Simulation summary

Within harmonic transition-state theory on rev-vdW-DF2, the reaction Ru(C2H5)Cp(CO)2* → Ru(C2H5)Cp(CO)* + CO* on Ru(10-11) (remark: this method missed its lab check on barriers; the saddle is mainly another motion than the bond's breaking) is found to have a log10 of the forward rate constant in s⁻¹ (200 °C) of 8.3, a log10 of the forward rate constant in s⁻¹ (300 °C) of 9.1 and a log10 of the forward rate constant in s⁻¹ (400 °C) of 9.7.
the reaction Ir(acac)3* + O* → Ir(CH3C(O)CC(CH3)O)(acac)2* + OH* on Ir(211) precovered with 5.5 O per nm² (1.82 nm² cell, acac: acetylacetonate) was studied in harmonic transition-state theory on RPBE//rev-vdW-DF2 (remark: the layer rearranges into a higher form than its reference, and a lower one may exist; the search may have missed a lower arrangement of the layer; may be too fast, as any rise to the separated fragments isn't counted), where its log10 of the forward rate constant in s⁻¹ (200 °C, per site at unit coverages) equals 3.1, its log10 of the forward rate constant in s⁻¹ (300 °C, per site at unit coverages) equals 4.9 and its log10 of the forward rate constant in s⁻¹ (400 °C, per site at unit coverages) equals 6.2.
the reaction CH3CH(CH3)OH* → CH3CH(CH3)O* + H* on Rh(111) precovered with 1.9 (EtCp) per nm² (1.57 nm² cell) was studied in harmonic transition-state theory on RPBE//rev-vdW-DF2 (remark: may be too fast, as any rise to the separated fragments isn't counted), where its log10 of the forward rate constant in s⁻¹ (200 °C) equals 5.7, its log10 of the forward rate constant in s⁻¹ (300 °C) equals 6.8 and its log10 of the forward rate constant in s⁻¹ (400 °C) equals 7.7.
Within harmonic transition-state theory on r2SCAN+rVV10//rev-vdW-DF2, the dissociation of adsorbed N2H4 into adsorbed NH2NH and H on I-precovered Mo(110) (6.2 I atoms per nm²) (1.12 nm² cell) (remark: the same calculation in rev-vdW-DF2 missed its lab check on clean surfaces' barriers) is found to have a log10 of the forward rate constant in s⁻¹ (200 °C) of 6.3, a log10 of the forward rate constant in s⁻¹ (300 °C) of 7.5, a log10 of the forward rate constant in s⁻¹ (400 °C) of 8.3 and a log10 of the backward rate constant in s⁻¹ (300 °C, per site at unit coverages) of -2.1.
the reaction H2* + Br* → HBr* + H* on Mo/Si-terminated tetragonal MoSi2(110) was studied in harmonic transition-state theory on optB88-vdW//rev-vdW-DF2 (remark: the same calculation in rev-vdW-DF2 missed its lab check on barriers), where its log10 of the forward rate constant in s⁻¹ (200 °C, per site at unit coverages) equals -1.8, its log10 of the forward rate constant in s⁻¹ (300 °C, per site at unit coverages) equals 0.6, its log10 of the forward rate constant in s⁻¹ (400 °C, per site at unit coverages) equals 2.4 and its log10 of the backward rate constant in s⁻¹ (300 °C, per site at unit coverages) equals 12.0.
Within harmonic transition-state theory on r2SCAN+rVV10//rev-vdW-DF2, the reaction AlH3(N(CH3)3)* → AlH2(N(CH3)3)* + H* on Al-terminated θ-CuAl2(001) precovered with 2.2 Me-amd per nm² (1.83 nm² cell, Me-amd: N,N'-dimethylacetamidinate) (remark: the same calculation in rev-vdW-DF2 missed its lab check on clean surfaces' barriers; the layer has a lower arrangement that the search missed; the layer rearranges into a higher form than its reference, and a lower one may exist; may be too fast, as any rise to the separated fragments isn't counted) is found to have a log10 of the forward rate constant in s⁻¹ (200 °C) of 6.9, a log10 of the forward rate constant in s⁻¹ (300 °C) of 8.1, a log10 of the forward rate constant in s⁻¹ (400 °C) of 8.9 and a log10 of the reaction probability per collision from the gas (300 °C, if the layer doesn't block it) of 0.0.